Al2Pt7Ca3(0001) (No. 166) (outermost layer a half-occupied layer of Pt, subsurface Ca) was studied in r2SCAN, where its mean in-plane tensile surface stress equals 1.7 N/m.
Within r2SCAN, the (01-12) surface of LaYNi2P2 (P-3m1) (ending in Ni over P) is found to have a mean in-plane tensile surface stress of 0.9 N/m.
Within r2SCAN, rock-salt HfC(110) (No. 225) (outermost layer a half-occupied layer of HfC, subsurface HfC) is found to have a mean in-plane tensile surface stress of 1.0 N/m.
Sn6Mn6Zr(10-11) (No. 191) (outermost layer 2 Sn, subsurface 3 Mn) was studied in r2SCAN, where its mean in-plane tensile surface stress equals 1.2 N/m.
The (001) surface of AgRuO4 (I41/a) (ending in 2 O over AgRu, pattern: 2 of 2 that end so) was studied in r2SCAN, where its mean in-plane tensile surface stress equals 0.7 N/m.
Nb2TaB4(001) (No. 71) (outermost layer Nb, subsurface B) was studied in r2SCAN, where its mean in-plane tensile surface stress equals 4.7 N/m.
PdK2Br4(110) (No. 123) (outermost layer a half-occupied layer of K, subsurface Br) was studied in r2SCAN+rVV10, where its mean in-plane tensile surface stress equals -0.1 N/m.
Within r2SCAN+rVV10, the (11-20) surface of Mg4CdTe5 (P3m1) (ending in Mg4CdTe5 over Mg4CdTe5) is found to have a mean in-plane tensile surface stress of 0.3 N/m.
Within r2SCAN, Au4V(101) (No. 87) (outermost layer Au, subsurface Au and V) is found to have a mean in-plane tensile surface stress of 1.9 N/m.
Within r2SCAN, the (100) facet of fersmite (Nb2CaO6) (outermost layer a half-occupied layer of Ca, subsurface O) is found to have a mean in-plane tensile surface stress of -1.7 N/m.
B20 SnRh(100) (outermost layer SnRh, subsurface Sn) was studied in r2SCAN, where its mean in-plane tensile surface stress equals 1.9 N/m.
Within r2SCAN+rVV10, Bi4HfScCa2(100) (No. 10) (outermost layer a half-occupied layer of CaSc, subsurface Bi) is found to have a mean in-plane tensile surface stress of 0.0 N/m.